DFT results

r2SCAN ΔSCF on r2SCAN+rVV10 geometries gives an O atom (in C2H5OSb; bonded to C and Sb) of the adsorbed product of the step O-Sb(OEt)2* + H → O-Sb(OEt)* + EtOH (earlier: Sb(OEt)3 binds at O-H and loses OEt as EtOH) on silanol-terminated SiO$_2$ (α-cristobalite, (101) face) with 4.9 single ≡Si–OH sites per nm² (coverage 0.61 per nm²) (remark: not checked against measurements; the product may have lower forms) an initial-state part of the O 1s shift (relative to O bonded to C and Sb in gaseous Sb(OEt)3) of 0.41 eV. PBEsol ΔSCF on HSE06 geometries predicts that an O atom (bonded to 1 Si at 1.63 Å and 2 In at 2.10 to 2.47 Å; 2.9 Å from the defect's centre; 1.5 Å into the amorphous InGaZnO4 from the interface) at an O vacancy with added N (charge 0; spin moment 1 μB; 1.3 Å into the amorphous InGaZnO4 from the interface) in a stack of a-SiO$_2$ on a-InGaZnO$_4$ (remark: atoms' shifts narrowly missed their lab check; one small model of the interface) has an initial-state part of the O 1s shift (relative to the same atom without the defect) of -0.17 eV and a final-state (screening) part of the O 1s shift (relative to the same atom without the defect) of -0.11 eV. r2SCAN ΔSCF on r2SCAN+rVV10 geometries predicts that a surface O atom (bonded to 2 H and 2 La; donating an H bond to Cl, donating an H bond to O; 0.2 Å above the adsorbate-free surface's top heavy atom) beside intact adsorbed MoO2Cl2 on hydroxylated (0001) surface of hexagonal La$_2$O$_3$ with 10.0 OH groups per nm² (coverage 0.83 per nm²) (remark: its lab check passed, but had no case like this; one of several forms of this termination; the surface is metastable, as it has a lower form; partly dissociated, with a bond stretched by over 18%; the substrate's O line converged slowly; a bond of the surface opens) has an initial-state part of the O 1s shift (relative to the substrate's own line) of 2.20 eV. r2SCAN ΔSCF on r2SCAN+rVV10 geometries gives an O atom (bonded to C, and to Al of the surface; O-C 1.17 Å, O-surface Al 2.05 Å; one of 2 alike) of intact adsorbed dicobalt hexacarbonyl tert-butylacetylene on clean α-Al$_2$O$_3$(0001) surface (coverage 0.73 per nm²) (remark: its lab check passed, but had no case like this; a bond of the surface opens) an initial-state part of the O 1s shift (relative to the substrate's own line) of 4.69 eV. r2SCAN ΔSCF on r2SCAN+rVV10 geometries gives an O atom (bonded to Ru, and to Hf of the surface) of intact adsorbed RuO4 on hydroxylated (001) face of monoclinic-phase HfO$_2$ bearing 7.6 bridging OH groups per square nanometer (coverage 0.95 per nm²) (remark: not checked against measurements) an initial-state part of the O 1s shift (relative to O bonded to Ru in gaseous RuO4) of -0.19 eV. r2SCAN ΔSCF on r2SCAN+rVV10 geometries gives an O atom (bonded to C) of intact adsorbed CO on bare, unpassivated (101) surface of the anatase polymorph of TiO$_2$ (coverage 0.86 per nm²) (remark: not checked against measurements) an initial-state part of the O 1s shift (relative to O bonded to C in gaseous CO) of 1.05 eV. r2SCAN ΔSCF on r2SCAN+rVV10 geometries predicts that an O atom (in a molecule with no bond to the surface; bonded to H and O; donating an H bond to O; one of 2 alike) of intact adsorbed H2O2 on amorphous InGaZnO4 with 6.9 OH per nm² (coverage 0.86 per nm²) (remark: not checked against measurements; one small patch, and a learned potential made the glass; the surface is metastable, as it has a lower form) has an initial-state part of the O 1s shift (relative to O bonded to H and O in gaseous H2O2) of -0.51 eV. PBEsol ΔSCF on HSE06+D3(BJ) geometries gives an O atom (bonded to 2 Hf at 1.92 to 1.98 Å with an angle of 116°; 2.4 Å from the defect's centre; 1.2 Å into the amorphous HfO2 from the interface) at an O vacancy (charge +1; spin moment 1 μB; 3.2 Å into the amorphous HfO2 from the interface) in a stack of amorphous HfO$_2$ on single-layer WS$_2$ (remark: atoms' shifts narrowly missed their lab check; one small model of the interface) an initial-state part of the O 1s shift (relative to the mean line inside the amorphous HfO2 without the defect) of -0.18 eV and a final-state (screening) part of the O 1s shift (relative to the mean line inside the amorphous HfO2 without the defect) of -0.26 eV. PBEsol ΔSCF on HSE06 geometries predicts that an O atom (bonded to 2 Si at 1.62 to 1.64 Å with an angle of 153°; 1.9 Å from the defect's centre; 1.0 Å into the amorphous SiO2 from the interface) at a Si vacancy (charge -1; spin moment 1 μB; 0.9 Å into the Si from the interface) in a stack of SiO$_2$ layer on the (111) surface of silicon (remark: atoms' shifts narrowly missed their lab check; one small model of the interface; the carrier is trapped on other atoms nearby) has an initial-state part of the O 1s shift (relative to the same atom without the defect) of -0.36 eV and a final-state (screening) part of the O 1s shift (relative to the same atom without the defect) of 0.16 eV. r2SCAN ΔSCF on r2SCAN+rVV10 geometries gives an O atom (bonded to C and Si, and to Ti of the surface; O-C 1.42 Å, O-Si 1.78 Å, O-surface Ti 2.10 Å; one of 2 alike) of intact adsorbed Si(OEt)4 on bare TiN(100) (coverage 0.86 per nm²) (remark: not checked against measurements) an initial-state part of the O 1s shift (relative to O bonded to C and Si in gaseous Si(OEt)4, after adding the adsorbate-free surface's work function) of 0.34 eV. PBEsol ΔSCF on HSE06 geometries predicts that an O atom (bonded to 3 Al at 1.77 to 1.88 Å; 2.3 Å from the defect's centre; 3.7 Å into the amorphous Al2O3 from the interface) at interstitial H (charge -1; 2.2 Å into the amorphous Al2O3 from the interface) in a stack of amorphous Al2O3 on amorphous SiO2 (remark: atoms' shifts narrowly missed their lab check; one small model of the interface; includes a wider rearrangement of the stack) has an initial-state part of the O 1s shift (relative to the same atom without the defect) of 0.35 eV and a final-state (screening) part of the O 1s shift (relative to the same atom without the defect) of 0.10 eV. r2SCAN ΔSCF on r2SCAN+rVV10 geometries gives an O atom (in Cl2MoO2; bonded to Mo; accepting an H bond from O) of reacted MoO2Cl2 (split into Cl2MoO (on O) and O (on Si)) on (111) face of silicon in which each topmost atom carries one OH (coverage 0.87 per nm²) (remark: not checked against measurements; an idealized termination; other products may be lower) an initial-state part of the O 1s shift (relative to O bonded to Mo in gaseous MoO2Cl2) of -1.52 eV. r2SCAN ΔSCF gives the F$_{\mathrm{O}}$-V$_{\mathrm{Zr}}$ complex in zircon-type ZrSiO$_4$ (charge -1, atom: O with 1 O at 1.49 Å and 1 Si at 1.70 Å, 1.9 Å from the defect) (remark: such values missed their lab check) an initial-state part of the O 1s shift (relative to the perfect crystal) of 1.83 eV.